DFT results

crystal, symmetry, system, method, remark, result
gaseous Al(iPr-amd)I2, -, "iPr-amd: N,N'-diisopropylacetamidinate", ωB97X-D3(BJ), -, μ 6.61 D
"amorphous mixed oxide of indium, gallium and zinc in the atomic proportions 10:1:1", -, "O atom (bonded to 3 In and 1 Ga; 2.89 Å from the defect) at interstitial H (charge -1; as H on metal; nearest metals In at 1.8 Å, Zn at 2.7 Å, In at 2.9 Å, In at 3.3 Å and Ga at 3.3 Å)", LAK on r2SCAN geometries, such values missed their lab check; a learned potential made the glass; the structure isn't a minimum in HSE06; usually not the lowest form at this charge, ¹⁷O quadrupolar coupling constant C_Q -2.27 MHz
wurtzite gallium mononitride, -, "defect pair of arsenic replacing nitrogen and a native nitrogen interstitial, net spin 1 μB at charge +2 and 0 μB at charge +1", r2SCAN, it has rearranged away from the named sites; one charge is never the lowest (negative U); the pair isn't bound at some charges; such values missed their lab check, emission FWHM at 0 K for electron capture in charge state +2 0.40 eV
c-elemental silicon, -, "defect pair of carbon on a lattice site and tellurium on a lattice site, net spin 1 μB at charge +1 and 0 μB at charge 0", HISS + one-dimensional multiphonon theory with HSE06 coupling, "other routes probably dominate; such values missed their lab check badly, and real capture can be far faster", "σ_n(T = 300 K) for direct multiphonon capture of an electron at a defect of charge +1 3.3e-17 cm²; hole-capture cross section of the 0 charge state at 300 K, direct multiphonon process 1.6e-20 cm²"
"amorphous mixed oxide of indium, gallium and zinc in the atomic proportions 2:3:1", -, nearest metal to an H on metal at interstitial H (charge -1), LAK ΔSCF on r2SCAN geometries, "not checked against measurements; a learned potential made the glass; without the cell's charged background, about 0.2 eV higher per unit of positive charge; some sites aren't minima in HSE06; some sites include a lasting rearrangement of the glass; most sites probably have a lower form", "ΔE_B(In 3d) relative to the In average in the defect-free film (mean of 11 sites where the atom is In) -0.09 eV; minimum In 3d core-level binding-energy shift over 11 In sites (relative to the In mean in the defect-free film) -0.59 eV; In 3d core-level shift (CLS) from the mean In 3d BE of the defect-free film, maximum across the 11 sites that are In 0.66 eV; mean In 3d binding-energy shift of the 5 sites coordinated by 4 O and 1 H, referenced to the mean for In in the defect-free film -0.02 eV; mean In 3d binding-energy shift of the 6 sites coordinated by 5 O and 1 H, referenced to the mean for In in the defect-free film -0.14 eV"
tantalum disilicide (TaSi2), "P6222, no. 180", "unsupported nanowire of diameter 1.07 nm with its axis along [2-1-10], made, 30 atoms per repeat, as Ta10Si20", PBEsol + non-self-consistent spin-orbit coupling on rescaled r2SCAN geometries, partly reconstructed from the ideal cut; functionals differ widely on its moments, N(E_F) 0.666 states/(eV atom)
amorphous In-Ga-Zn oxide (In:Ga:Zn = 5:1:6), -, "O atom (bonded to 2 In and 2 Zn at 2.08 to 2.16 Å), defect-free, quenched sample 7", LAK on r2SCAN geometries, such values missed their lab check; a learned potential made the glass, ¹⁷O quadrupolar coupling constant C_Q 2.52 MHz
the gas-phase oxidative addition Ru(dmbd)(CO)2 + HBr → RuH(dmbd)Br(CO)2, -, "dmbd: 2,3-dimethylbutadiene", PBE0-D3(BJ)//ωB97X-D3(BJ), the same calculation in ωB97M-V missed its lab check on transition metals' reaction enthalpies; the path may end in a higher isomer of the product, reaction enthalpy ΔH_r (298 K) -98.8 kJ mol⁻¹
single CuInP2S6-type layer of CuAlP2S6, -, "relaxed from a polar start, dipole pointing up", r2SCAN, the same calculation in r2SCAN+rVV10 missed its lab check; another form is lower than the polar one, vertical position of the mobile cation relative to the layer centre (positive up) 1.299 Å
"CH2CN adsorbed on (110)-oriented, Al/Co-terminated CoAl after predeposition of 14.3 Al atoms per nm²", -, 0.91 nm² cell, RPBE//rev-vdW-DF2, the same calculation in rev-vdW-DF2 missed its lab check on clean surfaces, "formation energy relative to CH4(g), NH3(g) and H2(g) 2.67 eV; change in E_ads with respect to the pristine surface (positive = less strongly bound) -0.72 eV"
corundum (aluminum(III) oxide), -, "defect pair of carbon replacing aluminum and zirconium replacing aluminum, charge -1, spin 1/2, about C1 symmetry, nucleus: Al with 6 O at 1.81 to 1.97 Å, 2.68 Å from the atom with the most spin", PBEsol on HSE06 geometries, this charge is never the stable one, ²⁷Al nuclear quadrupole coupling constant (NQCC) -2.87 MHz; net spin within the atom's Voronoi cell 0.015 electrons
"SiO2(101) (α-cristobalite, 4.9 single silanols/nm²)", -, "reaction In-O-H* + Sn(NMe2)4 → In-O-Sn(NMe2)3* + HNMe2 (next cycle's ligand exchange; following O-H* + InMe3 → O-InMe2* + CH4 and then O-InMe2* + H2O → O-InMe(OH)* + CH4 and then O-InMe(OH)* + H2O → O-In(OH)2* + CH4; the grafted In is bonded to one O and one OH of the surface), 1.63 nm² cell", HSE06-D3(BJ)//r2SCAN+rVV10, the starting surface has a lower form, "lowest unoccupied energy level of the product slab with respect to vacuum, without any gaseous by-product -1.57 eV"
reaction Hf(HCl)CpNCl* → HfCpNCl* + HCl* on Hf/N-terminated HfN(100), -, -, harmonic transition-state theory on rev-vdW-DF2, this method missed its lab check on barriers; an earlier saddle may be higher; a reactant or product has no intact minimum, log10 of the forward rate constant in s⁻¹ at 200 °C 10.0; log10 of the forward rate constant in s⁻¹ at 300 °C 10.7; log10 of the forward rate constant in s⁻¹ at 400 °C 11.1
hydroxylated (-111) surface of monoclinic HfO2 with 2.3 terminal and 2.3 bridging OH groups per nm², -, "C atom (in C10H24N3W; bonded to N and 3 C; C-N 1.50 Å, C-C 1.53 to 1.54 Å) of the adsorbed product of the step O-H* + W(NtBu)2(NMe2)2 → O-W(NtBu)2(NMe2)* + HNMe2, coverage 0.76 per nm²", r2SCAN ΔSCF on r2SCAN+rVV10 geometries, not checked against measurements; the product may have lower forms, core-level C 1s binding-energy shift (relative to C bonded to N and 3 C in gaseous W(NtBu)2(NMe2)2) -0.41 eV; initial-state part of the C 1s shift (relative to C bonded to N and 3 C in gaseous W(NtBu)2(NMe2)2) 0.57 eV; final-state (screening) part of the C 1s shift (relative to C bonded to N and 3 C in gaseous W(NtBu)2(NMe2)2) -0.98 eV
hydroxyl-terminated wurtzite ZnO(0001) with bridging OH at a surface density of 5.6 nm⁻², -, "Cl atom (bonded to Si, and to Zn of the surface) of intact adsorbed SiH2Cl2, coverage 0.92 per nm²", HSE06 ΔSCF on r2SCAN+rVV10 geometries, "its lab check passed, but had no case like this; the slab has an unscreened polarization field; the slab's own field lowers the top's lines by roughly 0.2 eV against the substrate's; at best metastable, as a reacted form is lower; a bond of the surface opens", "Cl 2p3/2 binding energy (referenced to the vacuum level of the adsorbate-free surface, calibrated to one measured line) 203.09 eV"
amorphous In-Ga-Zn oxide (In:Ga:Zn = 3:1:2), -, "O atom (bonded to 2 In and 1 Ga; 2.56 Å from the defect) at an O vacancy holding two H (charge +2; as one H on metal and a hydroxyl; the missing O was bonded to 4 In; nearest metals In at 2.1 Å, In at 2.3 Å, In at 2.3 Å, In at 2.6 Å and Ga at 3.5 Å)", r2SCAN, "not checked against measurements; a learned potential made the glass; without the cell's charged background, about 0.2 eV higher per unit of positive charge; with the core hole its sign may differ", "initial-state O 1s core-level binding energy shift relative to the O average in the defect-free film 0.55 eV; ΔE_B(O 1s, initial state) with respect to the same site in the defect-free cell 0.50 eV"